Compound & Space group & System & Method & Result & measured \\
\hline
Cs4MnCl6 & R-3c & - & r²SCAN+U+rVV10 & D_calc 3.50 g/cc; decomposition energy (negative if stable) 19 meV per atom & - \\
Ga2SnO3 & P2/m & - & r²SCAN+rVV10 & D_calc 6.34 g/cc; decomposition energy (negative if stable) 49 meV per atom; cohesive energy 4.75 eV per atom; DOS at the Fermi level 0.09 per eV per atom & - \\
Mn8Co16Si7As & Fm-3m & - & r2SCAN meta-GGA & D_calc 7.81 g/cc; decomposition energy (negative if stable) 5 meV per atom; cohesive energy 4.74 eV per atom; DOS at the Fermi level 0.25 per eV per atom & - \\
MnIrO4 & I41md & - & r²SCAN+U & D_calc 8.49 g/cc; DOS at the Fermi level 0.305 per eV per atom & - \\
Co3B7O13Br & Cc & - & r2SCAN meta-GGA & D_calc 4.06 g/cc; decomposition energy (negative if stable) 7 meV per atom; cohesive energy 6.18 eV per atom & - \\
TiMoSi2 & Pmc21 & - & r2SCAN meta-GGA & D_calc 5.80 g/cc; decomposition energy (negative if stable) 139 meV per atom; cohesive energy 5.42 eV per atom; DOS at the Fermi level 0.48 per eV per atom & - \\
CoC & Fm-3m & - & r²SCAN+rVV10 & D_calc 7.49 g/cc; cohesive energy 5.52 eV per atom; DOS at the Fermi level 0.694 per eV per atom & - \\
Zr2Ge & I4/mcm & - & r2SCAN meta-GGA & D_calc 7.05 g/cc; decomposition energy (negative if stable) -25 meV per atom; cohesive energy 5.89 eV per atom; DOS at the Fermi level 0.46 per eV per atom & - \\
Ti5V2MnC8 & I4/mmm & - & r2SCAN meta-GGA & D_calc 5.31 g/cc; decomposition energy (negative if stable) 69 meV per atom; cohesive energy 6.76 eV per atom; DOS at the Fermi level 0.29 per eV per atom & - \\
MgPdBi2 & Cmcm & - & r²SCAN+rVV10 & D_calc 9.44 g/cc; decomposition energy (negative if stable) 181 meV per atom; cohesive energy 3.02 eV per atom; DOS at the Fermi level 0.36 per eV per atom & - \\
K8Sr8Zr3Ti5Ru8O48 & R3m & - & r2SCAN meta-GGA & D_calc 5.24 g/cc; decomposition energy (negative if stable) 7 meV per atom; cohesive energy 5.57 eV per atom & - \\
Ba2CrRuO6 & P63mc & - & r2SCAN meta-GGA & D_calc 6.54 g/cc; decomposition energy (negative if stable) -29 meV per atom; cohesive energy 5.51 eV per atom & - \\
Ti2NbMo & F-43m & - & r2SCAN meta-GGA & D_calc 7.00 g/cc; cohesive energy 5.39 eV per atom; DOS at the Fermi level 1.017 per eV per atom & - \\
La2SiN2S2 & P-1 & - & r²SCAN+rVV10 & D_calc 5.08 g/cc; decomposition energy (negative if stable) 165 meV per atom; cohesive energy 6.04 eV per atom & - \\
YCo4Si2 & P42/mnm & - & r2SCAN meta-GGA & D_calc 6.77 g/cc; decomposition energy (negative if stable) 122 meV per atom; cohesive energy 5.04 eV per atom; DOS at the Fermi level 0.68 per eV per atom & - \\
Cs2SrFe12O20 & Fm-3 & - & r²SCAN+U & D_calc 4.08 g/cc; decomposition energy (negative if stable) 105 meV per atom & - \\
TiVF6 & Fm-3m & - & r2SCAN meta-GGA & D_calc 3.00 g/cc; decomposition energy (negative if stable) -43 meV per atom; cohesive energy 5.34 eV per atom & - \\
Pd2Ir2S5 & P-1 & - & r²SCAN+rVV10 & D_calc 8.06 g/cc; decomposition energy (negative if stable) 107 meV per atom; cohesive energy 4.77 eV per atom; DOS at the Fermi level 0.06 per eV per atom & - \\
Co4Al3Ge & Im-3m & - & r2SCAN meta-GGA & D_calc 7.04 g/cc; decomposition energy (negative if stable) 20 meV per atom; cohesive energy 4.60 eV per atom; DOS at the Fermi level 0.24 per eV per atom & - \\
HfMo2O5 & C2/c & - & r2SCAN meta-GGA & D_calc 8.28 g/cc; decomposition energy (negative if stable) 63 meV per atom; DOS at the Fermi level 0.06 per eV per atom & - \\
Nb3Cr2In & P-1 & - & r2SCAN meta-GGA & D_calc 8.08 g/cc; decomposition energy (negative if stable) 81 meV per atom; cohesive energy 4.75 eV per atom; DOS at the Fermi level 0.48 per eV per atom & - \\
C15 Laves phase CeIr2 & - & no spin & r2SCAN meta-GGA & D_calc 15.99 g/cc; cohesive energy 6.90 eV per atom; DOS at the Fermi level 1.625 per eV per atom & - \\
Co3Ni3Cu & P6/mmm & - & r2SCAN meta-GGA & D_calc 8.88 g/cc; decomposition energy (negative if stable) 199 meV per atom; cohesive energy 4.40 eV per atom; DOS at the Fermi level 0.93 per eV per atom & - \\
Ca2Cu3O5 & Cmmm & - & r²SCAN+U & D_calc 4.94 g/cc; decomposition energy (negative if stable) 29 meV per atom & - \\
YInHfTe5 & P-1 & - & r²SCAN+rVV10 & D_calc 6.25 g/cc; decomposition energy (negative if stable) 98 meV per atom; cohesive energy 4.20 eV per atom & - \\
LaSc2Ge3 & Cmcm & - & r2SCAN meta-GGA & D_calc 5.70 g/cc; decomposition energy (negative if stable) 90 meV per atom; cohesive energy 4.77 eV per atom; DOS at the Fermi level 0.51 per eV per atom & - \\
Ag4RuO5 & P2/c & - & r2SCAN meta-GGA & D_calc 7.25 g/cc; decomposition energy (negative if stable) 27 meV per atom; cohesive energy 3.65 eV per atom & - \\
Cu2O(SeO4) & P41212 & - & r²SCAN+U+rVV10 & D_calc 5.15 g/cc; decomposition energy (negative if stable) 64 meV per atom & - \\
Sr2ZrO4 & Pbca & - & r2SCAN meta-GGA & D_calc 5.08 g/cc; cohesive energy 6.35 eV per atom & - \\
BaCo8RuSi4 & I4/mcm & - & r2SCAN meta-GGA & D_calc 7.44 g/cc; decomposition energy (negative if stable) 169 meV per atom; cohesive energy 4.80 eV per atom; DOS at the Fermi level 0.50 per eV per atom & - \\
Zn2AlO2(AsO4) & Aem2 & - & r²SCAN+rVV10 & D_calc 5.25 g/cc; decomposition energy (negative if stable) 24 meV per atom; cohesive energy 4.75 eV per atom & - \\
WO2I2 & C2/c & - & r²SCAN+D4 & D_calc 6.28 g/cc; decomposition energy (negative if stable) -29 meV per atom; DOS at the Fermi level 0.05 per eV per atom & WO2I2 (phase not stated): density = 6.39 g/cm³ \\